Q: What does r2SCAN with spin–orbit coupling give for K2SrMgBr6 [P21/c]?
A: The valence-band spin splitting is 0.00 meV, the linear-in-k valence-band spin-splitting parameter is 0.00 eV Å, the spin-orbit-induced spin splitting in the conduction band is 0.00 meV and the spin-splitting coefficient αCB is 0.00 eV Å.

Q: What does r2SCAN with spin–orbit coupling give for Ge1 Na5 P3 [P21/c, #14]?
A: The valence-band spin splitting is 0.00 meV, the linear-in-k valence-band spin-splitting parameter is 0.00 eV Å, the spin-orbit-induced spin splitting in the conduction band is 0.00 meV and the spin-splitting coefficient αCB is 0.00 eV Å.

Task: estimate the r2SCAN with spin–orbit coupling result for Bi1 Cu1 Te2 [Pnma, #62].
Answer: valence-band spin splitting 0.00 meV, linear-in-k valence-band spin-splitting parameter 0.00 eV Å, spin-orbit-induced spin splitting in the conduction band 0.00 meV and spin-splitting coefficient αCB 0.00 eV Å

Q: What does r2SCAN with spin–orbit coupling give for Ca1 H6 Na4 [Cmcm, #63]?
A: The valence-band spin splitting is 0.00 meV, the linear-in-k valence-band spin-splitting parameter is 0.00 eV Å, the spin-orbit-induced spin splitting in the conduction band is 0.00 meV and the spin-splitting coefficient αCB is 0.00 eV Å.

Q: What does r2SCAN with spin–orbit coupling give for Hf3 S8 Sn2 [C2/m, #12]?
A: The valence-band spin splitting is 0.00 meV, the linear-in-k valence-band spin-splitting parameter is 0.00 eV Å, the spin-orbit-induced spin splitting in the conduction band is 0.00 meV and the spin-splitting coefficient αCB is 0.00 eV Å.

Task: estimate the r2SCAN with spin–orbit coupling result for Ag1 Al1 Ca1 F6 [P-31c, #163].
Answer: valence-band spin splitting 0.00 meV, linear-in-k valence-band spin-splitting parameter 0.00 eV Å, spin-orbit-induced spin splitting in the conduction band 0.00 meV and spin-splitting coefficient αCB 0.00 eV Å

Q: What does r2SCAN with spin–orbit coupling give for Hf1 Li2 Rb2 Te4 [C222, #21]?
A: The valence-band spin splitting is 0.00 meV, the linear-in-k valence-band spin-splitting parameter is 0.07 eV Å, the spin-orbit-induced spin splitting in the conduction band is 0.00 meV and the spin-splitting coefficient αCB is 0.08 eV Å.

Task: estimate the r2SCAN with spin–orbit coupling result for In1 O8 P2 Y1 [I-4m2, #119].
Answer: valence-band spin splitting 0.00 meV and spin-orbit-induced spin splitting in the conduction band 0.00 meV

Task: estimate the r2SCAN with spin–orbit coupling result for Ag1 F5 Ge1 [C2/c, #15].
Answer: valence-band spin splitting 0.00 meV, linear-in-k valence-band spin-splitting parameter 0.00 eV Å, spin-orbit-induced spin splitting in the conduction band 0.00 meV and spin-splitting coefficient αCB 0.00 eV Å

Task: estimate the r2SCAN with spin–orbit coupling result for Ba2 Si1 Te4 [P21/m, #11].
Answer: valence-band spin splitting 0.00 meV, linear-in-k valence-band spin-splitting parameter 0.00 eV Å, spin-orbit-induced spin splitting in the conduction band 0.00 meV and spin-splitting coefficient αCB 0.00 eV Å

Q: What does r2SCAN with spin–orbit coupling give for C19H15FeNO3 [P-1, #2]?
A: The valence-band spin splitting is 0.00 meV, the linear-in-k valence-band spin-splitting parameter is 0.00 eV Å, the spin-orbit-induced spin splitting in the conduction band is 0.00 meV and the spin-splitting coefficient αCB is 0.00 eV Å.

Task: estimate the r2SCAN with spin–orbit coupling result for ordered Ba0.5Ca0.5As [P-6m2, #187].
Answer: valence-band spin splitting 0.00 meV and spin-orbit-induced spin splitting in the conduction band 0.00 meV